compound & symmetry & system & theory & remark & result \\
\hline
trigonal Hf7ZrC3N5 & P3m1 & - & HISS & - & electronic density of states near the Fermi level (within about 0.4 eV) 0.201 states/eV per atom \\
CaPtP & P-6m2 & Ag substituting for Pt, 25% Ag & WC & - & electronic density of states near the Fermi level (within about 0.4 eV) 0.355 states/eV per atom \\
cubic Sr3LaFe4O12 & Im-3m & - & r²SCAN & - & electronic density of states near the Fermi level (within about 0.4 eV) 0.211 states/eV per atom; max. atomic spin moment ms 3.416 Bohr magnetons \\
trigonal Sn5Ge7 & P3 & substitutional Al impurity at the Sn site (next to 1 Ge and 3 Sn), 1 in 15 & HSE06 & - & electronic density of states near the Fermi level (within about 0.4 eV) 0.115 states/eV per atom \\
Ti3MoSi4 & Cmc21 & neutral B interstitial, 32-atom cell & HISS & - & electronic density of states near the Fermi level (within about 0.4 eV) 0.406 states/eV per atom \\
AgZnGa & P3m1 & Ge substituting for Ga, 1 in 9 & LDA & doubtful & electronic density of states near the Fermi level (within about 0.4 eV) 0.329 states/eV per atom \\
TaNb2W3 & P2/m & - & MS-B86bl & - & electronic density of states near the Fermi level (within about 0.4 eV) 0.731 states/eV per atom \\
Pd2Al & Pnma & Cd substituting for Al, 1 in 8 & r²SCAN & - & electronic density of states near the Fermi level (within about 0.4 eV) 0.346 states/eV per atom \\
AlB2-type yttrium disilicide & - & substitutional Mg impurity at the Si site, 1 in 16 & r²SCAN & - & electronic density of states near the Fermi level (within about 0.4 eV) 0.450 states/eV per atom \\
Mg2ZrPt3 & P-3m1 & In substituting for Mg (site 3 of 3), 1 in 12 & WC & - & electronic density of states near the Fermi level (within about 0.4 eV) 0.491 states/eV per atom \\
orthorhombic NbMo2Si6 & C222 & substitutional Hf impurity at the Mo site, 1 in 8 & PBEsol & doubtful: the average over energy may be far from the value at the Fermi level itself, and can even change the other way & electronic density of states near the Fermi level (within about 0.4 eV) 0.294 states/eV per atom \\
cubic RhPtSi & F-43m & - & LDA & - & electronic density of states near the Fermi level (within about 0.4 eV) 0.318 states/eV per atom \\